First-principles data

Formula, Space group, Case, Theory, Remark, Result
Mg3Pd4Al2, #164, "substitutional Ag on the Pd site (8-fold site), substituted fraction x = 1/16", HSE06, -, electronic density of states near the Fermi level (within about 0.4 eV) 0.302 states/eV per atom
ScZrP2, #123, -, v2-sregTM, -, electronic density of states near the Fermi level (within about 0.4 eV) 0.327 states/eV per atom
Ti3Se4, P63/m, "W substituting for Ti, 1 in 12", v2-sregTM, "doubtful: the average over energy may be far from the value at the Fermi level itself, and can even change the other way", electronic density of states near the Fermi level (within about 0.4 eV) 0.615 states/eV per atom
Zr12AlGaO2, #148, -, BEEF-vdW, -, electronic density of states near the Fermi level (within about 0.4 eV) 0.939 states/eV per atom; enthalpy of mixing ΔH_mix from the R-3 end members Zr6AlO and Zr6GaO 0.133 meV per atom
V6Cu3Ag, Amm2, -, SOGGA, -, electronic density of states near the Fermi level (within about 0.4 eV) 0.811 states/eV per atom
blue gold (AuIn2), -, "substitutional Hf on the In site, 3.12% Hf doping", r2SCAN, doubtful, electronic density of states near the Fermi level (within about 0.4 eV) 0.292 states/eV per atom
Heusler FeCo2Ga, -, "substitutional In on the Fe site, substituted fraction x = 1/8", OFR2, -, electronic density of states near the Fermi level (within about 0.4 eV) 0.446 states/eV per atom; DOS spin polarization near EF 7.36 %; total spin moment per cell 35.44 μ_B; maximum atom-resolved spin moment 2.799 μ_B
WRh6Sn, #123, "neutral Rh vacancy (next to 8 Rh and 4 Sn), 32-site supercell", HSE06, -, electronic density of states near the Fermi level (within about 0.4 eV) 0.389 states/eV per atom
Ta2VC2Si, I4mm, "neutral Si vacancy, 30-atom cell", HSE06, -, electronic density of states near the Fermi level (within about 0.4 eV) 0.251 states/eV per atom
Cr4NiGaS8, F-43m, -, LDA, -, electronic density of states near the Fermi level (within about 0.4 eV) 0.429 states/eV per atom; DOS spin polarization near EF 61.04 %; maximum atom-resolved spin moment 2.952 μ_B
FeCoB2, #38, "(100) biaxial strain ε∥ = +2%, ordered-cell indexing", LDA, -, electronic density of states near the Fermi level (within about 0.4 eV) 0.723 states/eV per atom; DOS spin polarization near EF -25.87 %; maximum atom-resolved spin moment 1.164 μ_B
MoNi14Ga, #123, -, GAM, -, electronic density of states near the Fermi level (within about 0.4 eV) 1.288 states/eV per atom; DOS spin polarization near EF -55.22 %; maximum atom-resolved spin moment 0.809 μ_B
Ti3Pt2Zn, #51, -, PBEsol, -, electronic density of states near the Fermi level (within about 0.4 eV) 0.956 states/eV per atom; maximum atom-resolved spin moment 0.000 μ_B
Mg5In6Al, #71, "neutral In vacancy (next to 1 Al, 4 In and 7 Mg), 36-site supercell", LDA, -, electronic density of states near the Fermi level (within about 0.4 eV) 0.406 states/eV per atom
MgHfPt2Bi2, Fdd2, "neutral Hf interstitial, 24-atom cell", PBEsol, -, electronic density of states near the Fermi level (within about 0.4 eV) 0.406 states/eV per atom
B2 TiRu, #221, -, HSE06, -, electronic density of states near the Fermi level (within about 0.4 eV) 0.159 states/eV per atom
Ti4As3, #220, "neutral As interstitial, 28-site supercell", LDA, -, electronic density of states near the Fermi level (within about 0.4 eV) 0.774 states/eV per atom
Ba2CuZn7, #115, -, r²SCAN+SOC, -, electronic density of states near the Fermi level (within about 0.4 eV) 0.550 states/eV per atom
Nb2MoCN2, #156, "neutral Mo vacancy, 24-site supercell", WC, -, electronic density of states near the Fermi level (within about 0.4 eV) 0.392 states/eV per atom
BaLa2Se3, #164, "substitutional S on the Se site (next to 3 Ba and 3 La), substituted fraction x = 1/12", r2SCAN, -, electronic density of states near the Fermi level (within about 0.4 eV) 0.459 states/eV per atom
MoIr7, #225, -, HSE06, -, electronic density of states near the Fermi level (within about 0.4 eV) 0.577 states/eV per atom
ZrRuAl, #157, "substitutional Zn on the Al site, substituted fraction x = 1/9", MS-PBEl, -, electronic density of states near the Fermi level (within about 0.4 eV) 0.681 states/eV per atom
Hf6ZrCN6, #160, "neutral C-on-N antisite (site 2 of 6), 56-site supercell", r²SCAN+SOC, -, electronic density of states near the Fermi level (within about 0.4 eV) 0.267 states/eV per atom
Ti5ZnGa2, C2/m, -, HSE06, -, electronic density of states near the Fermi level (within about 0.4 eV) 0.657 states/eV per atom
Sc3ZrGe2C2, P3m1, "Mg substituting for Sc (site 1 of 3), 1 in 12", HSE06, -, electronic density of states near the Fermi level (within about 0.4 eV) 0.232 states/eV per atom
Ti4WIn3, #123, -, HISS, -, electronic density of states near the Fermi level (within about 0.4 eV) 0.464 states/eV per atom
Pd4Ag5, #12, "substitutional In on the Pd site (next to 8 Ag and 4 Pd), substituted fraction x = 1/16", SG4, -, electronic density of states near the Fermi level (within about 0.4 eV) 0.423 states/eV per atom
Zr5P2Se4, #12, "substitutional Sc on the Zr site (site 1 of 3), substituted fraction x = 1/15", rev-vdW-DF2, -, electronic density of states near the Fermi level (within about 0.4 eV) 0.403 states/eV per atom
Zr4Ni7Ge6, #229, "substitutional Ga on the Ge site, substituted fraction x = 1/12", HSE12s, -, electronic density of states near the Fermi level (within about 0.4 eV) 0.608 states/eV per atom
LaPd2GaGe, #129, "neutral C at an interstitial site, 30-site supercell", optB88-vdW, -, electronic density of states near the Fermi level (within about 0.4 eV) 0.585 states/eV per atom
BaAu2Sn, #194, "substitutional In on the Sn site, substituted fraction x = 1/8", HSE06, -, electronic density of states near the Fermi level (within about 0.4 eV) 0.392 states/eV per atom
TiSi2NbC4, #156, "neutral Nb vacancy, 32-site supercell", r²SCAN+rVV10, -, electronic density of states near the Fermi level (within about 0.4 eV) 0.181 states/eV per atom